Calculated properties

the gas-phase insertion Ga(CH3)3 + SiF2 → Ga(SiF2CH3)(CH3)2 by ωB97X-D3(BJ) => Ga-C distance (broken bond, in the product) 3.68 Å, Ga-C Mayer bond order (broken bond, in the product) 0.00, Ga-Si distance (new bond in the product) 2.41 Å, Ga-Si Mayer bond order (new bond in the product) 0.90, Si-C distance (new bond in the product) 1.85 Å, Si-C Mayer bond order (new bond in the product) 1.12
gaseous GaMe, name: methylgallium by ωB97X-D3(BJ) => Ga-C distance 2.027 Å
gaseous Ga(C5Me5), name: (pentamethylcyclopentadienyl)gallium by ωB97X-D3(BJ) => Ga-C distance (center to ligand) 2.362 Å
ligand-exchange intermediate for Ga(C₂H₅)₃(g) + Al(CH₃)₃(g) → Ga(C₂H₅)₂(CH₃)(g) + Al(C₂H₅)(CH₃)₂(g), singlet, with both the old and the new bonds by ωB97X-D3(BJ) => Ga-C distance (bond that the reaction breaks) 2.18 Å, Ga-C Mayer bond order (bond that the reaction breaks) 0.51, Al-C distance (bond that the reaction breaks) 2.13 Å, Al-C Mayer bond order (bond that the reaction breaks) 0.62, Ga-C distance (bond that the reaction forms) 2.19 Å, Ga-C Mayer bond order (bond that the reaction forms) 0.54
gaseous GaMe2(OSiH3)⁻, doublet, anion of: dimethyl(siloxo)gallium by ωB97X-D3(BJ) => Ga-C distance (center to ligand) 2.022 Å, Ga-O distance 1.920 Å, C-Ga-C angle 114 degrees, smallest C-Ga-O angle 104 degrees, largest C-Ga-O angle 105 degrees
gaseous GaMe(OiPr)⁻, singlet, anion of: isopropoxo(methyl)gallium by ωB97X-D3(BJ) => Ga-C distance (center to ligand) 2.076 Å, Ga-O distance 1.922 Å, C-Ga-O angle 93 degrees
gaseous GaMe2(SMe)⁻, doublet, anion of: (methanethiolato)dimethylgallium by ωB97X-D3(BJ) => Ga-C distance (center to ligand) 2.031 Å, Ga-S distance 2.333 Å, C-Ga-C angle 113 degrees, smallest C-Ga-S angle 105 degrees, largest C-Ga-S angle 107 degrees
gaseous GaMe(OH2), name: aqua(methyl)gallium by ωB97X-D3(BJ) => Ga-C distance 2.049 Å, Ga-O distance 2.492 Å, C-Ga-O angle 82 degrees
gaseous Ga(iPr)3, name: triisopropylgallium by ωB97X-D3(BJ) => Ga-C distance (center to ligand) 1.985 Å, C-Ga-C angle 120 degrees
gaseous GaMe2⁺, singlet, cation of: dimethylgallium by ωB97X-D3(BJ) => Ga-C distance (center to ligand) 1.904 Å, C-Ga-C angle 180 degrees
entrance-channel complex of the gas-phase Ga(C₂H₅)₃ + CH₃OH → Ga(C₂H₅)₂(CH₃O) + C₂H₆ protolysis, singlet by ωB97X-D3(BJ) => Ga-C distance (bond that the reaction breaks) 1.99 Å, Ga-C Mayer bond order (bond that the reaction breaks) 1.01, H-O distance (bond that the reaction breaks) 0.97 Å, H-O Mayer bond order (bond that the reaction breaks) 0.94, Ga-O distance (bond that the reaction forms) 2.21 Å, Ga-O Mayer bond order (bond that the reaction forms) 0.27
Ga(C₂H₅)(CH₃)₂···Zn(C₂H₅)(CH₃) product complex formed by gas-phase ligand exchange between Ga(CH₃)₃ and Zn(C₂H₅)₂, singlet by ωB97X-D3(BJ) => Ga-C distance (bond that the reaction breaks) 2.59 Å, Ga-C Mayer bond order (bond that the reaction breaks) 0.14, Zn-C distance (bond that the reaction breaks) 2.91 Å, Zn-C Mayer bond order (bond that the reaction breaks) 0.06, Ga-C distance (bond that the reaction forms) 2.00 Å, Ga-C Mayer bond order (bond that the reaction forms) 0.93